DFT results

Crystal; Case; Theory; Remark; Thermochemical threshold energy at 0 K [eV]
gas-phase dissociative electron attachment e⁻ + ZnH(tBu) → ZnH + tBu⁻; -; CCSD(T)//ωB97X-D3(BJ); not checked against measurements; 2.82
gas-phase dissociative electron attachment e⁻ + ZrCl2(OEt) → ZrCl(OEt) + Cl⁻; -; ωB97M-V//ωB97X-D3(BJ); "not checked against measurements; a ground state's spin is unsure"; 1.84
gas-phase dissociative ionization e⁻ + SiH2(SiMe3) → SiH(SiMe3) + H⁺ + 2 e⁻; -; B2GP-PLYP-D3(BJ)//ωB97X-D3(BJ); not checked against measurements; 16.71
reaction ZrH3(SH)(g) + e⁻ → ZrH2(SH)⁺(g) + H(g) + 2e⁻; -; B2GP-PLYP-D3(BJ)//ωB97X-D3(BJ); not checked against measurements; 10.13
the gas-phase dissociative electron attachment e⁻ + SbOCl2 → SbCl2⁻ + O; -; CCSD(T)//ωB97X-D3(BJ); "not checked against measurements; a ground state's spin is unsure"; 1.06
the gas-phase dissociative electron attachment e⁻ + Cu(OH)(dmap) → Cu(OH)⁻ + dmap; dmap: 1-dimethylamino-2-propoxo; ωB97M-V//ωB97X-D3(BJ); not checked against measurements; 2.37
the gas-phase dissociative electron attachment e⁻ + Cl2O → ClO + Cl⁻; -; PBE0-D3(BJ)//ωB97X-D3(BJ); not checked against measurements; -2.17
the gas-phase dissociative ionization e⁻ + TaCl5(NH3) → TaCl5⁺ + NH3 + 2 e⁻; -; r2SCAN-D4//ωB97X-D3(BJ); not checked against measurements; 11.24
dissociative ionization of gaseous C2F5Br into CF2BrCF2 + F⁺ + 2 e⁻ by electron impact; parent molecule: bromopentafluoroethane; PBE0-D3(BJ)//ωB97X-D3(BJ); -; 22.51
gas-phase dissociative electron attachment e⁻ + AsH(tBu) → AsH⁻ + tBu; -; B2GP-PLYP-D3(BJ)//ωB97X-D3(BJ); not checked against measurements; 1.24
gas-phase dissociative ionization e⁻ + Ag(Me-amd) → Ag + Me-amd⁺ (rearranged) + 2 e⁻; Me-amd: N,N'-dimethylacetamidinato; r2SCAN-D4//ωB97X-D3(BJ); not checked against measurements; 10.04
the gas-phase dissociative electron attachment e⁻ + CuI → Cu + I⁻; -; B2GP-PLYP-D3(BJ)//ωB97X-D3(BJ); not checked against measurements; -0.16